First-principles data

B3LYP predicts that AgCs2F4 in Cmce, No. 64 has a spin moment of Ag of 0.59 μB.